First-principles data

Compound; System; Theory; Remark; Result
amorphous Ga₂O₃ (a-Ga₂O₃); hydroxyl's O at interstitial H (charge +1); LAK on r2SCAN geometries; "such values missed their lab check; a learned potential made the glass; some sites include a lasting rearrangement of the glass"; "¹⁷O NMR quadrupolar coupling magnitude abs(C_Q), averaged over 31 sites 6.24 MHz; 31-site minimum of the magnitude of C_Q = eQV_zz/h for O-17 3.43 MHz; highest absolute value of C_Q(¹⁷O) across 31 sites 8.03 MHz; site-to-site variation in the absolute ¹⁷O quadrupole coupling constant C_Q (1σ, 31 sites) 0.97 MHz; mean abs(C_Q) of ¹⁷O over 26 sites coordinated by 2 Ga 6.48 MHz; mean abs(C_Q) of ¹⁷O over 5 sites coordinated by 3 Ga 5.00 MHz"
amorphous Ga-Zn oxide (Ga:Zn = 1:2); O atom (of those within 4 Å) whose 1s level changes most at an O vacancy (charge 0); LAK on r2SCAN geometries; "such values missed their lab check; a learned potential made the glass; some sites include a lasting rearrangement of the glass"; "¹⁷O NMR quadrupolar coupling magnitude abs(C_Q), averaged over 28 sites 3.37 MHz; 28-site minimum of the magnitude of C_Q = eQV_zz/h for O-17 1.23 MHz; highest absolute value of C_Q(¹⁷O) across 28 sites 5.61 MHz; site-to-site variation in the absolute ¹⁷O quadrupole coupling constant C_Q (1σ, 28 sites) 1.15 MHz; site-averaged magnitude of C_Q for ¹⁷O coordinated to 2 Ga and 1 Zn (6 sites) 4.44 MHz; site-averaged magnitude of C_Q for ¹⁷O coordinated to 1 Ga and 2 Zn (5 sites) 4.12 MHz"